Simulation summary

Task: estimate the DFT-r2SCAN result for an interstitial Al atom in densified a-SiO$_{2}$ (net charge 0, mean of per-cell minimum-energy sites) (remark: this method missed its lab check; the glass is a bond-switching model).
Answer: nearest-neighbor distance of Al 1.71 Å

Q: What does r²SCAN+rVV10//rev-vdW-DF2 give for the fragmentation of adsorbed Al(CH$_{3}$)$_{3}$F into Al(CH$_{3}$)$_{2}$F and CH$_{3}$ adspecies on Al-terminated Al$_{3}$Ti(110) (remark: this method puts whole depositions too far uphill)?
A: The energy of reaction with all species adsorbed separately is -0.46 eV.

Q: What does PBEsol with a finer k-mesh on r²SCAN+rVV10 geometries give for a metal–ferroelectric–metal stack (P4mm BaTiO$_{3}$ (001) film, RuAl (001) electrodes with Ru termination, short-circuited) (16 cation planes thick, ending in TiO2 below and BaO above, CsCl-type RuAl strained to fit the film, abrupt single-domain model, at the bottom electrode) (remark: the same calculation in r2SCAN+rVV10 missed its lab check; the electrode is strained by up to 5.9%; carriers spilled into the film in r2SCAN+rVV10, so barriers and fields reflect a pinned band edge, not the interface; includes any change in the interface's bonding)?
A: The change in the interfacial barrier E$_{C}$ − E$_{F}$ on ferroelectric switching (P away from minus toward the electrode) is 0.45 eV.

Task: estimate the RPBE result for a surface Si vacancy on Si-terminated TiSi$_{2}$(110) (C49 structure) (most stable of the surface-atom displacements tried in the original surface cell) (remark: the same calculation in r2SCAN missed its lab check on pure metals' adatoms; its lowest form is 2 × Si vacancy plus Si adatom; uses lower magnetic states in which it wasn't relaxed; another, rearranged cut of this plane is lower; this form of the face wouldn't be stable in equilibrium).
Answer: energy barrier to migration parallel to [001] 0.62 eV, Arrhenius activation energy for diffusion (formation + migration) in direction [001], stoichiometric material at 300 °C 0.88 eV and transition state energy E$_{TS}$ along [001] with the unreconstructed defect as the energy zero 0.32 eV

Q: What does scalar-relativistic r²SCAN give for a free pair of neutral sodium and lead atoms (lowest-lying electronic state obtained)?
A: The energy separation of the two lowest-lying electronic configurations found at an internuclear distance of 0.25 Å is 0.61 eV, the energy separation of the two lowest-lying electronic configurations found at an internuclear distance of 0.35 Å is 0.90 eV, the energy separation of the two lowest-lying electronic configurations found at an internuclear distance of 0.4 Å is 0.18 eV, the energy separation of the two lowest-lying electronic configurations found at an internuclear distance of 0.9 Å is 0.85 eV, the energy separation of the two lowest-lying electronic configurations found at an internuclear distance of 1 Å is 0.01 eV and the energy separation of the two lowest-lying electronic configurations found at an internuclear distance of 1.1 Å is 0.21 eV.

Task: estimate the r²SCAN+rVV10 result for CoCp(CO)2 adsorbed on bare Si0.5Ge0.5(100), with buckled dimers (p(2×2)) (coverage 0.82 per nm², intact) (remark: this method missed its lab check; partly dissociated, with a bond stretched by over 18%; one random arrangement of the alloy).
Answer: E$_{ads}$ (negative for stable adsorption) -1.59 eV

Q: What does DFT-r2SCAN give for an O atom (bonded to 1 Ga and 3 Zn; to 1 Ga and 2 Zn without the defect; 3.73 Å from the defect) at an O vacancy holding two H (charge 0; as two H on metals; the missing O was bonded to 1 In, 1 Ga and 2 Zn; nearest metals Ga at 1.9 Å, Zn at 2.1 Å, Zn at 3.1 Å, In at 3.3 Å and In at 3.4 Å) in amorphous InGaZnO$_{4}$ generated with a cooling rate of 270 K/ps (remark: such values missed their lab check; a learned potential made the glass; includes a lasting rearrangement of the glass)?
A: The ¹⁷O quadrupolar coupling constant C_Q is -3.82 MHz and the quadrupole asymmetry parameter η is 0.45.

Q: What does transition-state theory on optB88-vdW//r²SCAN+rVV10 give for the reaction Mo(CO)5* + H2 → Mo(CO)5(H2) (which leaves the surface) on amorphous Si3N4 with 4.3 NH2 and 4.3 NH per nm², carrying the product of Mo(CO)6 → Mo(CO)5* + CO (at a gas pressure of 10 Pa, in a 1.16 nm² simulation cell) (remark: not checked against measurements; its edge-sharing tetrahedra may be unusually reactive; one patch of a glass that a learned potential made; the slab has a lower form)?
A: The log10 of the net rate per site in s⁻¹ at 150 °C, ignoring competing reactions is -7.7, the log10 of the net rate per site in s⁻¹ at 250 °C, ignoring competing reactions is -5.5, the log10 of the net rate per site in s⁻¹ at 350 °C, ignoring competing reactions is -4.0 and the log10 of the net rate per site in s⁻¹ at 450 °C, ignoring competing reactions is -2.9.

Task: estimate the DFT-r2SCAN result for an O atom (bonded to 2 In, 1 Ga and 1 Zn; 3.04 Å from the defect) at interstitial H (charge -1; as H on metal; nearest metals In at 1.8 Å, In at 2.1 Å, Zn at 2.6 Å, Ga at 3.1 Å and In at 3.2 Å) in a-In–Ga–Zn–O with cation ratio In:Ga:Zn = 3:1:2 (remark: not checked against measurements; a learned potential made the glass; usually not the lowest form at this charge; without the cell's charged background, about 0.2 eV higher per unit of positive charge; with the core hole its sign may differ).
Answer: initial-state oxygen 1s core-electron binding energy minus its mean value in the film without defects 0.14 eV and change in the atom's initial-state O 1s binding energy on introducing the defect -0.14 eV

Task: estimate the transition-state theory with Eckart tunneling on PBE0-D3(BJ)//ωB97X-D3(BJ) result for the gas-phase protolysis Ru(C2H5)Cp(CO)2 + HCl → RuCpCl(CO)2 + C2H6 (remark: the same calculation in ωB97M-V missed its lab check on rates; one step's saddle wasn't found in DFT).
Answer: log₁₀ of the rate coefficient in cm³ molecule⁻¹ s⁻¹ at 100 °C in the high-pressure limit -23.8, log₁₀ of the rate coefficient in cm³ molecule⁻¹ s⁻¹ at 200 °C in the high-pressure limit -21.7, log₁₀ of the rate coefficient in cm³ molecule⁻¹ s⁻¹ at 300 °C in the high-pressure limit -20.2 and log₁₀ of the rate coefficient in cm³ molecule⁻¹ s⁻¹ at 400 °C in the high-pressure limit -19.2

Task: estimate the ωB97M-V/C-PCM//B3LYP-D4 result for the cleavage of the Si–C bond in Si(CH$_{2}$SiH$_{3}$)F$_{2}$-CH$_{2}$SiH$_{3}$ (model cluster for SiC or SiCO) by aqueous OH⁻ (3 additional explicit water molecules, 1 M etchant, associative mechanism) (remark: this method missed its lab check).
Answer: overall free-energy barrier ΔG‡ (25 °C, largest climb from the reactants or any earlier minimum) 118.6 kJ/mol and log10 k (Eyring, per bond, k in s⁻¹, 25 °C, 1 M etchant) -8.0

Q: What does r²SCAN+rVV10 give for the etch step (*Si)(*SiH)2SiH + H2O(g) + H2O(g) → (*Si)(*SiH)SiH(OH) + *SiH2 + H2O(g) (H2O breaking the Si-Si chain bond, with a second H2O as the proton's relay) on hydrogen-terminated silicon (110) with one Si-H bond per top-layer atom (1.25 nm² surface cell)?
A: The Δμ$_{z}$ per cell (TS − initial surface, z pointing out of the surface) is 0.29 e Å and the shift in the out-of-plane dipole per cell relative to the pre-step surface (positive toward vacuum, after reaction and loss of any volatile product) is -0.09 e Å.

Q: What does HSE06 ΔSCF on r²SCAN+rVV10 geometries give for an O atom (in C2H6InO3; bonded to C and O) of the adsorbed product of the step O-InMe2* + O3 → O-InMe(CH2-OOOH)* (earlier: InMe3 binds at O-H and loses Me as CH4) on α-cristobalite SiO2(101) with 4.9 single silanols per nm² (coverage 0.61 per nm²) (remark: not checked against measurements; the product may have lower forms)?
A: The O 1s XPS chemical shift referenced to the O-bonded O atom of gas-phase O$_{3}$ is -2.46 eV.

Task: estimate the r²SCAN on r²SCAN+rVV10 geometries result for one CO molecule in amorphous SiOCN (hydrogen content 11 at.%, cell composition Si$_{40}$O$_{40}$N$_{18}$C$_{10}$H$_{14}$) (at one cell's bottleneck, in a ring of 8 Si, 1 C, 2 N and 5 O atoms, centred 2.18 Å from the nearest atom of the undisturbed glass, closest contact C to H 2.36 Å) (remark: not checked against measurements; the glass is a bond-switching model; for the intact gas, which may also react with the glass).
Answer: E$_{TS}$ − E$_{gas}$ for permeation (TS: highest point of the easiest path through the glass, gas: free-gas reference state) 0.46 eV and percolation barrier for diffusion through the glass, measured from the deepest site 0.53 eV

Q: What does r²SCAN+rVV10 give for a bilayer of WSSe (S-W-Se from the bottom) on MoSe2 sliding from AbA BaB to AbA CbC stacking (stacking written from the bottom layer up, anion sites capitalized, lattice mismatch fully accommodated by strain) (remark: not checked against measurements)?
A: The lattice constant a is 3.267 Å, the ε$_{biax}$(MoSe$_{2}$ layer) is -1.07 %, the biaxial strain of the WSSe (S-W-Se from the bottom) layer is 0.93 %, the magnitude of the electrostatic potential step across a lone WSSe layer on this lattice is 0.707 V, the change in electrostatic potential difference across the slab (vacuum above minus vacuum below) is -13.8 mV and the out-of-plane 2D switchable polarisation (magnitude of ΔP$_{z}$/2) is 0.061 pC/m.

Q: What does DFT-r2SCAN give for the Cu_Al–S_Al pair (with S off-center) in aluminium (Fm$\bar{3}$m, no. 225) (108-site cell, d$_{pair}$ = 3.86 Å, site-to-site distance 3.99 Å, 2 host neighbors in common, CN(S–Al) = 3)?
A: The minimum S-Al distance is 2.34 Å and the off-centre shift of sulfur relative to its lattice site is 0.66 Å.

Task: estimate the ωB97X-D3(BJ) result for gaseous TaO2(OH) (name: hydroxodioxotantalum).
Answer: zero point energy (ZPE) 0.510 eV, lowest harmonic vibrational wavenumber 170 cm⁻¹ and highest vibrational frequency in the harmonic approximation 3950 cm⁻¹

Task: estimate the optB88-vdW//rev-vdW-DF2 result for atomic H adsorbed on Ru(0001) precovered with 1.3 cymene per nm² (1.59 nm² cell, cymene: p-cymene) (remark: the same calculation in rev-vdW-DF2 missed its lab check on clean surfaces).
Answer: ΔE$_{form}$, H$_{2}$(g) reference -0.57 eV

Task: estimate the ωB97M-V//ωB97X-D3(BJ) (ωB97X-V for some structures) result for an intermediate of the gas-phase oxidative addition Ru(PhEt) + H2 → RuH2(PhEt) (triplet, with both the old and the new bonds; PhEt: ethylbenzene) (remark: not checked against measurements).
Answer: H − H(separated reactants) at 298 K -76.0 kJ/mol

Q: What does DFT (LDA) give for ZrO$_{2}$:Sr (Pca2₁, 3.12% cation-site substitution, 1.56% of O sites vacant for charge balance) ((001) film, in-plane biaxial strain +2%, a single quasi-random Zr$_{31}$SrO$_{63}$ configuration, best (lowest) unconstrained path found for reversing P in 32 f.u.) (remark: not checked against measurements; the path passes a structure below both polar states; its saddle is one of uniform reversal)?
A: The polarization reversal barrier is 24.8 meV per formula unit.

Task: estimate the HSE06 ΔSCF on r²SCAN geometries result for a F–O defect pair ($\mathrm{F_{i}}$–$\mathrm{O_{i}}$) in germanium (at the measured lattice, charge -1, atom: O with 2 Ge at 1.79 to 1.80 Å, part of the defect) (remark: such values missed their lab check; one k-point can split like atoms by about 0.3 eV).
Answer: O 1s core-level binding energy shift relative to interstitial O in charge state 0 -0.34 eV

Task: estimate the HSE06 on r²SCAN geometries result for an O atom (bonded to 2 Ga and 1 Zn; 2.83 Å from the defect) at an O vacancy holding one H (charge -1; as H on metal; the missing O was bonded to 3 Ga; nearest metals Ga at 1.6 Å, Ga at 1.8 Å, Ga at 2.1 Å, Ga at 3.4 Å and Ga at 3.6 Å) in amorphous In-Ga-Zn oxide (In:Ga:Zn = 1:3:2) (remark: such values missed their lab check; a learned potential made the glass; metals trap two of the electrons, and in HSE06 such forms are almost never as stable as charge +1).
Answer: ¹⁷O quadrupolar coupling constant C_Q 4.95 MHz

Task: estimate the CCSD(T)//ωB97X-D3(BJ) result for the gas-phase dissociative ionization e⁻ + tBuCHO → tBu + HCO⁺ + 2 e⁻ (parent molecule: 2,2-dimethylpropanal).
Answer: 0 K thermochemical threshold energy 11.58 eV

Task: estimate the RPBE + harmonic transition-state theory on rescaled r²SCAN geometries and vibrations result for P interstitial migration in titanium monoaluminide (P4/mmm, no. 123) (along the fastest direction [001], p(P2) = 1 bar, assuming a dilute solution and no compound formation) (remark: not checked against measurements; run without spin, though r2SCAN would give the crystal moments).
Answer: log₁₀ of the permeability Φ (atoms m⁻¹ s⁻¹) at 100 °C -6.1, log₁₀ of the permeability Φ (atoms m⁻¹ s⁻¹) at 400 °C 4.7 and log₁₀ of the permeability Φ (atoms m⁻¹ s⁻¹) at 800 °C 9.8